Computed values

[G0W0@ωB97X-D3(BJ)//ωB97X-D3(BJ)] gaseous AuCl, name: gold monochloride (remark: not checked against measurements): ionisation energy of occupied level 1, counted from the highest, degenerate levels grouped = 10.4 eV, ionisation energy of occupied level 2, counted from the highest, degenerate levels grouped = 10.7 eV, ionisation energy of occupied level 3, counted from the highest, degenerate levels grouped = 12.1 eV, ionisation energy of occupied level 4, counted from the highest, degenerate levels grouped = 13.0 eV, ionisation energy of occupied level 5, counted from the highest, degenerate levels grouped = 13.8 eV, ionisation energy of occupied level 6, counted from the highest, degenerate levels grouped = 24.0 eV
[G0W0@ωB97X-D3(BJ)//ωB97X-D3(BJ)] gaseous MgI(NH2), name: amidoiodomagnesium: ionisation energy of occupied level 1, counted from the highest, degenerate levels grouped = 9.2 eV
[G0W0@ωB97X-D3(BJ)//ωB97X-D3(BJ)] gaseous MoCl4(NH2), name: amidotetrachloromolybdenum (remark: not checked against measurements): ionisation energy of occupied level 1, counted from the highest, degenerate levels grouped = 9.4 eV, ionisation energy of occupied level 2, counted from the highest, degenerate levels grouped = 10.9 eV, ionisation energy of occupied level 3, counted from the highest, degenerate levels grouped = 11.0 eV, ionisation energy of occupied level 4, counted from the highest, degenerate levels grouped = 11.3 eV, ionisation energy of occupied level 5, counted from the highest, degenerate levels grouped = 11.7 eV, ionisation energy of occupied level 6, counted from the highest, degenerate levels grouped = 11.7 eV
[G0W0@ωB97X-D3(BJ)//ωB97X-D3(BJ)] gaseous SeCl(OEt), name: chloro(ethoxo)selenium: ionisation energy of occupied level 1, counted from the highest, degenerate levels grouped = 9.0 eV, ionisation energy of occupied level 2, counted from the highest, degenerate levels grouped = 11.2 eV, ionisation energy of occupied level 3, counted from the highest, degenerate levels grouped = 11.7 eV, ionisation energy of occupied level 4, counted from the highest, degenerate levels grouped = 12.4 eV, ionisation energy of occupied level 5, counted from the highest, degenerate levels grouped = 12.7 eV, ionisation energy of occupied level 6, counted from the highest, degenerate levels grouped = 13.3 eV